Computed values

| compound | space group | system | method | remark | result |
|---|---|---|---|---|---|
| hexagonal Zr4GaN2S | P-6m2 | Bi incorporated on the Zr sublattice (Bi_Zr) (site 2 of 2), 1-in-16 replacement | DFT-r2SCAN | doubtful | ΔE_sub 3.44 eV |
| triclinic Ga3BN2As2 | P1 | - | MS-PBEl | doubtful: the average over energy may be far from the value at the Fermi level itself, and can even change the other way | electronic DOS in a window of about ±0.4 eV centered on the Fermi energy 0.058 states/eV per atom |
| In2Te5 | C2/m | - | mTASK | - | hole eff. mass (directional harmonic avg.) 0.375 m0 |
| monoclinic Cu2HgSiSSe3 | Cm | (010)-oriented surface, film thickness 8.0 Å | SevenNet-l3i5 (machine-learned potential) | - | surface energy 0.34 J/m2 |
| Co3CuNi4 | P2/m | - | PBEsol+DMFT | - | maximum PM-phase persistent d-shell moment 1.133 μB; maximum instantaneous local moment of a d shell 1.696 μB; quasiparticle mass enhancement 2.629 |
| trigonal Ru3Co2Ni | P3m1 | - | DFT-PBEsol | - | stiffness matrix element C13 153.4 GPa; stiffness matrix element C33 495.7 GPa; stiffness matrix element C44 119.8 GPa; highest spin moment of any atom 1.745 μB; νH 0.277; longitudinal acoustic velocity (polycrystalline average) 6.534 km s⁻¹ |
| orthorhombic SrCaMgAsSb | Cmc21 | (100)-oriented surface, film thickness 9.0 Å | HISS | - | calculated minimum direct band gap 1.322 eV |
| ScCu2O4 | C2/c | Mg substituting for Sc, 1 in 4 | DFT-r2SCAN | - | unit cell dimension a 7.741 angstrom; b 9.349 angstrom; lattice constant c 5.443 angstrom; average distance from the impurity site to the 8 nearest atoms 2.272 angstrom; change in average atomic volume -0.558 % |
| CuH | P63mc | Pt substituting for Cu, 1 in 18 | DFT-PBEsol | - | ΔE_sub 0.00 eV |
| tetragonal ZrRhAg2 | I4/mmm | - | SevenNet-0 (machine-learned potential) | - | Hill shear modulus 33.65 GPa; Hill Young's modulus EH 93.82 GPa; stiffness matrix element C11 189.0 GPa; stiffness matrix element C12 171.1 GPa; stiffness matrix element C13 110.3 GPa; stiffness matrix element C33 183.8 GPa |
| monoclinic CaLa3Fe4O12 | Pm | neutral O vacancy (V_O) (site 5 of 8), 40-atom supercell | r2SCAN+rVV10 | - | electronic DOS in a window of about ±0.4 eV centered on the Fermi energy 0.208 states/eV per atom; spin polarization P close to the Fermi level -35.57 %; M_tot per cell 36.84 μB; highest spin moment of any atom 3.977 μB |
| triclinic LiAgIn4Se6I2 | P1 | - | PET-MAD-S 1.6 (machine-learned potential) | - | speed of sound (shear waves, polycrystal) 1.520 km s⁻¹; Debye characteristic temperature from elastic data 161.0 K |